| compound | space group | case | theory | remark | result |
|---|---|---|---|---|---|
| C | Fd-3m | W migration by the interstitial mechanism, path: the lowest for long-range travel, charge 0 | r2SCAN meta-GGA | - | migration energy barrier 3.97 eV |
| reaction acac* → CH3C(CH)O* + CH3CO* on Al/Co-terminated CoAl(110) | - | acac: acetylacetonate | harmonic transition-state theory on optB88-vdW//rev-vdW-DF2 | the same calculation in rev-vdW-DF2 missed its lab check on barriers | log10(k_1/s⁻¹), forward step, T = 200 °C 7.4; log10(k_1/s⁻¹), forward step, T = 300 °C 8.5; log10(k_1/s⁻¹), forward step, T = 400 °C 9.3; base-10 logarithm of the per-site reverse rate constant in s⁻¹ at 300 °C and unit coverages 5.9 |
| the reaction CHNH* → HCN* + H* on Sc/Si-terminated ScSi(010) (axes c < a < b) | - | - | rev-vdW-DF2 | this method missed its lab check | activation energy from the adsorbed reactant 1.48 eV |
| P42/nmc HfO2 containing 6.25 cation% Sc, compensating O vacancies on 1.56% and further uncompensated O vacancies on 3.12% of the O sites | - | no applied stress, one SQS realization with cell contents Hf30Sc2O61 | HSE06 hybrid DFT | not checked against measurements; the tetragonal cell is distorted, and is tetragonal only on average | calculated energy band gap (counting any defect levels) 2.12 eV |
| Ga-Zn-O in the amorphous phase (Ga:Zn at. ratio 2:1) | - | O atom (bonded to 3 Ga; 3.30 Å from the defect) at an O vacancy holding two H (charge +2; as one H on metal and a hydroxyl; the missing O was bonded to 3 Ga; nearest metals Ga at 1.6 Å, Ga at 2.0 Å, Ga at 2.3 Å, Zn at 3.1 Å and Ga at 3.2 Å) | r2SCAN meta-GGA | not checked against measurements; a learned potential made the glass; without the cell's charged background, about 0.2 eV higher per unit of positive charge; with the core hole its sign may differ | initial-state O 1s core-level binding energy shift relative to the O average in the defect-free film 0.34 eV; O 1s binding energy shift without final-state effects, relative to the same atom in the absence of the defect 0.56 eV |
| wurtzite AlN co-doped with Sr (4.17% of cation sites) and Hf (4.17% of cation sites) | - | no applied stress, one SQS realization with cell contents Al44Sr2Hf2N48, uniformly poled (one domain) | DFT-LDA | not checked against measurements | elastic stiffness C11 347 GPa; elastic stiffness C12 142 GPa; elastic stiffness C13 119 GPa; elastic stiffness C33 317 GPa; elastic stiffness C44 102 GPa |
| gaseous Mo(NH2)2⁺ | - | quartet, cation of: diamidomolybdenum | ωB97X-D3(BJ) | - | zero-point energy 1.373 eV; ω_min (harmonic) 106 cm^-1; highest harmonic vibrational frequency 3604 cm^-1 |
| vanadium film strained to the in-plane lattice constant of fcc Co(110) | - | - | rev-vdW-DF2 | the same calculation in r2SCAN+rVV10 missed its lab check on wetting | film growth energy per atom for ML 1 with unstrained bulk metal as the reference (negative sign = wetting) 0.01 eV; differential formation energy per atom of monolayer 2 (reference: unstrained bulk metal) 0.23 eV; differential formation energy per atom of monolayer 3 (reference: unstrained bulk metal) 0.13 eV; surface energy change Δγ at 1 ML, with the film metal referenced to its bulk 0.02 J/m²; energy change per atom on swapping the first monolayer with the substrate's outermost layer -0.12 eV |
| bare monoclinic HfO2(-111) slab | - | one impact of a neutral 15 eV Ar atom, incident along the normal, aimed at a point 0.1 Å from the highest Hf atom, on a line that passes 1.69 Å from O at the top and 0.10 Å from Hf 0.9 Å below the top, slab at 0 K | r²SCAN molecular dynamics | one trajectory, not a mean | kinetic energy of the atoms remaining in or on the target in the last MD frame (154 fs) 2.58 eV; net potential energy gained by the end of the 154 fs simulation 5.18 eV; energy dissipated by the damping representing the surrounding solid by the end of the 154 fs run 0.19 eV |
| alpha-Ga2O3 | R-3c | Y on Ga's site, neutral, 1e20 defects/cm³ | r²SCAN + T-matrix and Boltzmann transport | this method missed its lab check | avg. phonon-defect relaxation rate 1/τ_def (f = 1.5 THz) 0.93 ns⁻¹; avg. phonon-defect relaxation rate 1/τ_def (f = 2 THz) 3.8 ns⁻¹; avg. phonon-defect relaxation rate 1/τ_def (f = 3 THz) 67 ns⁻¹; avg. phonon-defect relaxation rate 1/τ_def (f = 4 THz) 86 ns⁻¹; avg. phonon-defect relaxation rate 1/τ_def (f = 6 THz) 40 ns⁻¹; avg. phonon-defect relaxation rate 1/τ_def (f = 8 THz) 87 ns⁻¹ |
| H-covered Si(001)-2×1 | - | reaction BH3(g) + H* → BH2* + H2(g) (exchange with a surface group; the two bonds swap partners) at a surface Ge atom next to Si, 2.36 nm² cell | r²SCAN+rVV10 | - | ZPE correction to the reaction energy, separated reactants → separated products -0.07 eV |
| unsaturated bond on Si coordinated by two Si atoms and one Ge atom close to where nitrided SiO2 meets the (110) surface of Si0.75Ge0.25 strained to fit Si | - | 0.9 Å into the Si0.75Ge0.25 from interface 2, total charge 0, reaction: Si• + H2 → Si-H + H | r2SCAN meta-GGA | one path at one site in one model; the released atom ends up bonded, not free; the same calculation in HSE06 missed its lab check | E_IS relative to neutral DB + H2(g) -0.04 eV; relative energy of the transition state (zero: separated neutral dangling bond and H2 gas molecule) 0.88 eV; E_FS − E(DB⁰) − E(H2, gas) 0.29 eV; ΔE(∞), reactants and products each at infinite separation 1.24 eV |